r²SCAN+rVV10 predicts that the band of the Si-O stretch of OH bonded to Si (mixed with the motion of the slab's own bonds; the higher in wavenumber of 2 such; one mode per cell) at the reacting site after the step O-HfI3* + H2S → O-HfI2(SH)* + HI (earlier: HfI4 binds at O-H and loses I as HI) on α-cristobalite SiO2(101) with 4.9 single silanols per nm² (1.6 nm² cell) (remark: the product may have lower forms) has an average length of the stretching bonds of 1.612 Å, a Cartesian IFC between the bonded atoms in the bond direction of 29.6 eV/Å² and a relative contribution of the named vibration to the band of 78 %.